Simulation summary

Calculations on the etch step (*Ge)(*GeH)GeBr2 + Br2(g) → (*Ge)GeBr3 + *GeHBr (Br2 breaking the Ge-Ge chain bond; once the site has reacted with 1 HBr) on H-terminated Ge(110) with one H per top-layer Ge atom (cell area 1.36 nm²) with HSE06-D3(BJ)//r2SCAN+rVV10 (remark: not checked against measurements; other bonds change too) yield a reaction energy (from the separated reactants to the product) of -1.94 eV. Calculations on the reaction Si-O + HCl → Si-Cl + H-O of one molecule with one Si-O bond in densified SiO2 glass (for one 1.65 Å Si–O bond chosen for its low-energy transition state, attacked Si coordinated by 4 O, leaving O by 2 Si, Si–O–Si angle 116°) with rev-vdW-DF2 on r2SCAN+rVV10 geometries (remark: the same calculation in r2SCAN+rVV10 missed its lab check on reaction energies; the glass is a bond-switching model) yield a reaction energy (from the free gas and the empty glass, negative if favourable) of 0.65 eV. With RPBE//rev-vdW-DF2, we obtain for the reaction RuCl(CO)2* → Ru(CO)2* + Cl* on Al/Ru-terminated RuAl(110) (remark: this method puts whole depositions too far uphill) a reaction energy (each species adsorbed separately) of 0.08 eV. With optB88-vdW//rev-vdW-DF2, we obtain for the reaction CH3OH* → CH3* + OH* on Rh(211) precovered with 1.7 (MeCp) per nm² (A = 1.78 nm²) (remark: not checked against measurements; the layer has a lower arrangement that the search missed) a reaction energy (each species adsorbed separately) of -0.93 eV. Calculations on Pt(CH3C(O)CHC(CH2)O)(acac)* → Pt(acac)* + CH3C(O)CHC(CH2)O* on the Pt(111) surface (acac: acetylacetonate) with RPBE//rev-vdW-DF2 (remark: this method puts whole depositions too far uphill) yield a reaction energy (each species adsorbed separately) of -0.47 eV. Calculations on the formation of CH3CH2O* and H* from CH3CH2OH* on the Mo(110) slab with EtCp preadsorbed at a surface density of 2.3 nm⁻² (A = 1.75 nm²) with rev-vdW-DF2 (remark: not checked against measurements) yield a reaction energy (each species adsorbed separately) of -1.75 eV. Calculations on SiCH3* + H* → CH4* + Si* on CoSi2 (110), mixed Co–Si terminated surface with RPBE//rev-vdW-DF2 (remark: not checked against measurements) yield a reaction energy (each species adsorbed separately) of 0.43 eV. Calculations on COOH* → CO* + OH* on Ir(100) with r2SCAN+rVV10//rev-vdW-DF2 (remark: not checked against measurements) yield a reaction energy (each species adsorbed separately) of -0.76 eV.